Calculated properties

Calculations on a C interstitial defect in c-silicon (charge +1, C2v symmetry, local vibrational mode: the highest of 2, mainly a stretch of Si-C) with RPBE at r²SCAN's lattice yield a harmonic frequency calculated in the 64-atom host supercell of 845 cm^-1.
With r²SCAN+rVV10, we obtain for the band of the twist of CH2 bonded to C and N (mixed with the rock of CH3 bonded to C; 3 modes per cell) at the reacting site after the step O-H* + Hf(NEtMe)4 → O-Hf(NEtMe)3* + HNEtMe on amorphous SiO$_2$ with a surface OH density of 4.1 nm⁻² (1.5 nm² surface cell) (remark: such values missed their lab check in r2SCAN+rVV10; one small patch, and a learned potential made the glass; the product may have lower forms) a harmonic vibrational frequency (intensity-weighted average) of 1322 cm^-1.
Calculations on the band of the symmetric Si-N stretch of NH bonded to two Si (mixed with the rock of CH3 bonded to Si; symmetric Si-C stretch of CH3 bonded to Si; one mode per cell) at the reacting site after the step N-H* + SiMe2(NMe2)2 → N-SiMe2(NMe2)* + HNMe2 on (0001) face of beta-Si$_3$N$_4$ carrying 6.0 NH$_2$ sites and 6.0 NH sites per nm² (1.5 nm² surface cell) with r²SCAN+rVV10 (remark: such values missed their lab check in r2SCAN+rVV10; the product may have lower forms; less sure, as it couples to atoms that were held) yield a band position (harmonic approximation) of 703 cm^-1.
Calculations on the band of the rock of CH3 bonded to Si (the highest in wavenumber of 3 such; 3 modes per cell) at the reacting site after the step O-H* + SiMe3(NMe2) → O-SiMe3* + HNMe2 on hydroxylated (-111) face of monoclinic-phase HfO$_2$ with singly coordinated OH at 2.3 nm⁻² and bridging OH at 2.3 nm⁻² (1.3 nm² surface cell) with DFT (PBEsol) (remark: such values missed their lab check in r2SCAN+rVV10; the product may have lower forms) yield a harmonic vibrational frequency (intensity-weighted average) of 818 cm^-1.
Calculations on the band of the O-H stretch of hydrogen-bonded OH bonded to two Al and Mo (the lower in wavenumber of 2 such; one mode per cell) at the reacting site after the step O-H* + MoOCl4 → O-MoOCl3* + HCl on hydroxylated alpha-Al$_2$O$_3$ (0001) carrying 15.3 × 10¹⁴ bridging OH/cm² (1.4 nm² surface cell) with DFT (PBEsol) (remark: such values missed their lab check in r2SCAN+rVV10; the product may have lower forms) yield a band position (harmonic approximation) of 3232 cm^-1.
With rev-vdW-DF2, we obtain for the band of the bend of SiH bonded to Cl and two Ge (mixed with the wag of SiH2 bonded to two Ge; the lower in wavenumber of 2 such; one mode per cell) at the reacting site before the step Cl* + H* → HCl(g) (with both atoms from the first of two neighbouring top atoms that aren't dimerised (SiH-Cl and SiH-H); each site atom also has an outer H) on otherwise H-covered Ge(001)-2×1, with its top layer of Si (2.6 nm² surface cell) a band position (harmonic approximation) of 621 cm^-1.